{"formula": "SrAlSi", "sg": "P63/mmc, No. 194", "xc": "r²SCAN", "net moment [μB per atom]": 0.00}